DFT results

When a Ga atom (bonded to 5 O; 3.38 Å from the defect) at interstitial H (charge +1; as a hydroxyl; nearest metals Ga at 2.5 Å, Zn at 2.6 Å, Zn at 2.7 Å, In at 2.7 Å and Zn at 3.1 Å) in InGaZnO4 in the amorphous phase is calculated with HSE06 on r²SCAN geometries (remark: such values missed their lab check; a learned potential made the glass), the nuclear quadrupole coupling constant C_Q of ⁷¹Ga is 20.9 MHz.